compound  symmetry  system  theory  remark  result
tetragonal Mg$_2$Sn$_5$  P4/mbm  Pb replacing Sn (Pb$_\text{Sn}$) (site 1 of 2), 10% Pb-doped  r2SCAN-L  doubtful  electronic density of states near the Fermi level (within about 0.4 eV) 0.451 states/eV per atom
trigonal Hf$_6$SiBi$_2$  P31m  neutral Bi vacancy defect (Vac$_\text{Bi}$), supercell size: 27 atoms  vdW-DF-C09  -  electronic density of states near the Fermi level (within about 0.4 eV) 0.615 states/eV per atom
triclinic Ta$_2$Sn$_3$Se$_{10}$  P$\bar{1}$  -  r2SCAN meta-GGA  -  electronic density of states near the Fermi level (within about 0.4 eV) 0.229 states/eV per atom
HfZr7N8  P-6m2  -  OFR2  -  electronic density of states near the Fermi level (within about 0.4 eV) 0.273 states/eV per atom
L12 AuCu$_3$  -  W replacing Au (W$_\text{Au}$), site fraction 1/8  mBEEF  -  electronic density of states near the Fermi level (within about 0.4 eV) 0.367 states/eV per atom
W2TiVO8  Pmm2  neutral W vacancy (site 2 of 2), 24-atom cell  r2SCAN meta-GGA  doubtful  electronic density of states near the Fermi level (within about 0.4 eV) 0.185 states/eV per atom; spin polarization near E$_F$ 58.35 %; total spin magnetic moment of the cell 3.837 μ_B
YbPdCu4  F-43m  -  SOGGA11  -  electronic density of states near the Fermi level (within about 0.4 eV) 0.318 states/eV per atom
trigonal ordered Hf$_{0.25}$Ti$_{0.75}$As$_{0.5}$P$_{0.5}$  P3m1  -  r2SCAN meta-GGA  -  electronic density of states near the Fermi level (within about 0.4 eV) 0.379 states/eV per atom